Calculated properties

Compound  System  Theory  Remark  Result
amorphous phase of InGaZnO$_4$ (270 K/ps quench)  O atom (bonded to 2 In and 2 Zn; 3.56 Å from the defect) at interstitial H (charge +1; as a hydroxyl; nearest metals Zn at 2.4 Å, Zn at 2.5 Å, Zn at 2.6 Å, Ga at 2.6 Å and In at 2.6 Å)  DFT (r2SCAN)  not checked against measurements; a learned potential made the glass; without the cell's charged background, about 0.2 eV higher per unit of positive charge; with the core hole its sign may differ  initial-state O 1s binding-energy shift (relative to its element's mean in the defect-free film) -0.07 eV; initial-state O 1s binding-energy shift (relative to the same atom without the defect) 0.38 eV
*Rh(C$_2$H$_5$)F$_5$ + *H → *RhF$_5$ + *C$_2$H$_6$ on Rh(111)  -  rev-vdW-DF2  this method puts whole depositions too far uphill  reaction energy (each species adsorbed separately) -0.42 eV
one tantalum atom incorporated on the molybdenum sublattice of tetragonal MoSi$_2$ at 3.1 Å below the silicon-terminated (112) face  -  BEEF-vdW on rescaled rev-vdW-DF2 geometries  the same calculation in rev-vdW-DF2 missed its lab check on pure metals  substitution energy (Ta taken from solid Ta, Mo returned to solid Mo) 0.51 eV; segregation energy (from the like site 5.0 Å deep, negative if this site is favored) -0.05 eV
MoOI2 adsorbed on Mo(321)  -  detailed balance with unit sticking on r²SCAN+rVV10//rev-vdW-DF2  the same calculation in rev-vdW-DF2 missed its lab check on binding energies; a bond is so stretched that an adsorbate may be little more than its pieces; some starts fell apart, so it may be short-lived  log10 of the desorption rate constant in s⁻¹ (200 °C) -63.8; log10 of the desorption rate constant in s⁻¹ (300 °C) -49.4; log10 of the desorption rate constant in s⁻¹ (400 °C) -39.4
amorphous multicomponent oxide with In, Ga and Zn cations in a mole ratio of 1:3:2  Zn atom (bonded to 4 O at 1.89 to 2.07 Å), melt-quench model no. 7, without defects  DFT (r2SCAN)  such values missed their lab check; a learned potential made the glass  quadrupole coupling C_Q of ⁶⁷Zn -18.3 MHz; field-gradient asymmetry η 0.54
β-Si$_3$N$_4$(0001) with F and NH coverages of 6.0 and 6.0 nm⁻², respectively  ligand transfer F* + BCl3 → Cl* + BFCl2, which hands Cl to a top Si atom (originally bonded to 3 N and 1 F), A = 1.50 nm² per surface cell  ωB97M-V//r²SCAN+rVV10 with a CCSD(T) cluster correction  not checked against measurements  adsorption energy before reaction (negative if bound) -0.40 eV; reaction energy (from the separated reactants to the separated products) 0.05 eV; reaction energy (from the separated reactants to the adsorbed products, before desorption) -0.24 eV; desorption energy of the gaseous product 0.29 eV
the gas-phase dissociation YI → Y + I  -  ωB97M-V//ωB97X-D3(BJ)  not checked against measurements; includes a large, rough spin-orbit shift; an atom's spin-orbit lowering may be too small  bond dissociation energy at 0 K 3.55 eV
adsorbed atomic F on the Si termination of C54-TiSi$_2$(111) with Si preadsorbed at 17.6 atoms nm⁻²  lateral cell area: 1.36 nm²  rev-vdW-DF2  the surface itself rearranges; the layer rearranges into a lower form than its reference; the layer has a lower arrangement that the search missed; the search may have missed a lower arrangement of the layer  shortest bond from adsorbate F to surface Si 1.63 Å
Si(100)-(2×1):F with one F per dimer atom  etch step F2(g) → F (on a further Si) + F (on the site's neighbour Si and the site's own Sn), with the surface's Si-Sn (the named bond) parted (the first reaction of F2 near the Sn-Si back bond of (*Si)2SnF2; once the site has reacted with 1 F2; Sn in place of the reacting Si atom), 1.18 nm² slab model  r²SCAN+rVV10  not checked against measurements  adsorption energy before reaction (negative if bound) -0.20 eV; reaction energy (from the separated reactants to the product) -5.85 eV
monoclinic HfO$_2$  $\mathrm{Ti_{Hf}}$  r²SCAN with HSE06 band edges  less sure for a partly filled d or f shell; the host's gap may be too narrow; this method missed its lab check  transition level above valence band (0/-1) 3.95 eV; transition level below conduction band (0/-1) 1.73 eV; transition level above valence band (-1/-2) 5.04 eV; transition level below conduction band (-1/-2) 0.64 eV
amorphous multicomponent oxide with In, Ga and Zn cations in a mole ratio of 4:2:3  O atom (bonded to 3 In and 1 Ga at 1.83 to 2.58 Å), melt-quench model no. 3, without defects  DFT (r2SCAN)  such values missed their lab check; a learned potential made the glass  quadrupole coupling C_Q of ¹⁷O 3.19 MHz; field-gradient asymmetry η 0.79
F⁻-induced Si–O scission of Si(NHSiH$_3$)$_2$(OH)-OSiH$_3$ (SiON cluster model) in water  with 3 extra explicit water molecules and 1 M etchant, via an associative route  ωB97M-V/SMD//B3LYP-D4  this method missed its lab check  gas-phase electronic part of the Gibbs energy barrier at 25 °C -102.1 kJ/mol; continuum solvation part of the Gibbs energy barrier at 25 °C 95.6 kJ/mol; zero-point part of the Gibbs energy barrier at 25 °C 12.1 kJ/mol; thermal enthalpy part of the Gibbs energy barrier at 25 °C -5.4 kJ/mol; entropic (-TΔS) part of the Gibbs energy barrier at 25 °C 68.4 kJ/mol
low quartz (SiO$_2$)  $\mathrm{Al_{Si}}$-$\mathrm{As_{Si}}$ associate, charge +1, spin 1/2, about C1 symmetry, nucleus: O with 2 Si at 1.60 to 1.63 Å, 2.62 Å from the atom with the most spin  PBEsol on HSE06 geometries  HSE06, which gave the structure, may spread the hole too far  isotropic ¹⁷O hyperfine coupling a -0.87 MHz; axial ¹⁷O hyperfine coupling b (A∥ = a + 2b) -5.33 MHz; quadrupole coupling eQVzz/h of ¹⁷O -4.68 MHz; net spin on the atom (in its Voronoi cell) 0.032 electrons
single Cu adatom on the W_0.75Co_0.25 top layer of W(110)  -  r²SCAN+rVV10  not checked against measurements; the added element's arrangement is assumed  hopping diffusion barrier in the easiest direction 0.473 eV
O interstitial solute at the 64° (8 -9 1 12)/(3 2 -5 -18) asymmetric GB in hcp-Ru  number 99 of 159 candidate sites, most stable first, ranked by a machine-learned force field, solute areal density 0.8 nm⁻²  LAK + Landauer transport  the same calculation in r2SCAN missed its lab check on pure metals' clean boundaries  specific resistance added to the clean boundary's 0.073 fΩ m²; specific resistance 0.772 fΩ m²; mean electron reflection probability (incident from the (8 -9 1 12) grain) 56.3 %; mean electron reflection probability (incident from the (3 2 -5 -18) grain) 58.1 %; Landauer conductance per area 0.7413 ×10¹⁵ S/m²
clean Si(001)-(2×1) apart from the reaction site  reaction SiH2* → SiH* + H* (decomposition of an adsorbed fragment; the group's H moves to a surface Si atom that is two bonds from its site) bridging the two atoms of one dimer (Ge and Ge), lateral cell area of 2.36 nm²  transition-state theory on RPBE//r²SCAN+rVV10  r2SCAN+rVV10 missed its lab check on barriers; the path was followed in a higher electronic state  log10 of the rate constant of crossing the barrier in s⁻¹ (400 °C) 6.5; log10 of the rate constant of crossing the barrier in s⁻¹ (600 °C) 8.0; log10 of the rate constant of crossing the barrier in s⁻¹ (800 °C) 8.9; log10 of the rate constant of crossing the barrier in s⁻¹ (1000 °C) 9.5
the gas-phase dissociative ionization e⁻ + ZrHF2 → ZrF2 + H⁺ + 2 e⁻  -  PBE0-D3(BJ)//ωB97X-D3(BJ)  not checked against measurements; a ground state's spin is unsure  thermochemical threshold energy at 0 K 16.72 eV
TiN(100) (clean surface)  reaction MoO2Cl2 → MoO2Cl* + Cl* at a full inhibitor layer of benzotriazole (bound by benzotriazole → C6H4N3* + ½ H2; 5.0 per nm²), supercell area 1.78 nm², p$_{gas}$ = 10 Pa  transition-state theory on r²SCAN+rVV10  not checked against measurements; its electronic state is in doubt; with estimated vibrations  Arrhenius activation energy of the reaction from the adsorbed state (400 °C) 2.70 eV; log10 of the prefactor of the reaction from the adsorbed state in s⁻¹ (400 °C) 10.5; log10 of the rate constant of the reaction from the adsorbed state in s⁻¹ (400 °C) -9.7; log10 of the reverse rate constant in s⁻¹ (400 °C) 0.2; log10 of the forward rate per site in s⁻¹, ignoring the reverse reaction (400 °C) -19.4
gas-phase dissociative electron attachment e⁻ + SnMe2Et → SnMeEt⁻ + CH3  -  r²SCAN-D4//ωB97X-D3(BJ)  not checked against measurements  thermochemical threshold energy at 0 K 0.70 eV
aqueous cleavage of the B-O bond of B(OH)2-OSi(OH)3 (a cluster model of borosilicate glass) by water (helped by ethylenediamine)  with 3 extra explicit water molecules and 1 M etchant, via an associative route  ωB97M-V/C-PCM//B3LYP-D4  this method missed its lab check  Gibbs energy barrier at 25 °C (largest rise from the reactants or any minimum reached first) 50.1 kJ/mol; log10 of the Eyring rate per bond in s⁻¹ (25 °C, 1 mol/L of etchant) 4.0
Ru substituting for Al at the Σ5 (310)[001] symmetric tilt grain boundary in CsCl-type IrAl  substituting for Al 2.0 Å from the boundary plane, one solute atom per 0.85 nm²  DFT (r2SCAN)  not checked against measurements  segregation energy from a substitutional site in bulk IrAl (negative if bound) -0.98 eV
wurtzite GaN with Mg on 16.7% of the cation sites and Si on 16.7% of the cation sites  (0001) film at +2% biaxial strain, one quasi-random Ga32Mg8Si8N48 cell, single domain  DFT (r2SCAN)  not checked against measurements  piezoelectric constant e33 1.16 C/m²; piezoelectric constant e31 -0.24 C/m²; piezoelectric constant e15 -0.15 C/m²; piezoelectric constant e31,f of a clamped film -0.57 C/m²
an extra Al atom in amorphous HfO2  mean over cells' lowest sites  DD-PBE0 on r²SCAN geometries  not checked against measurements; a learned potential made the glass; charge or spin leaves the guest in some cells; a charge between them is left out, as it didn't stay on the guest  transition level above valence band (+3/+1) 4.41 eV
F_O in amorphous In-Ga-Zn-O (In:Ga:Zn = 3:1:1)  on O site, pre-defect bond distances to Ga/In/In = 1.83/2.07/2.20 Å, E$_C$ − E$_F$ = 0, w.r.t. ½F$_2$ and ½O$_2$  HISS  a learned potential made the glass; not checked against measurements; one site in one model; includes a lasting rearrangement of the glass  formation energy (charge -1) 1.06 eV